Compound & Symmetry & Method & Theoretical energy gap [eV] & measured \\
\hline
rhombohedral InGaO3 & R-3 & HSE06@PBE & 3.29 & InGaO3 (β-Ga2O3 type, C2/m): band gap = 3.3 eV (approximate) \\